DFT results

GeC [R-3m], +3% biaxial strain in the (10-10) plane, other dimensions held by HSE06 -> computed VBM–CBM gap 1.05 eV
MgGa2SiSb4 [I-42m, No. 121] by AM05 -> computed VBM–CBM gap 0.21 eV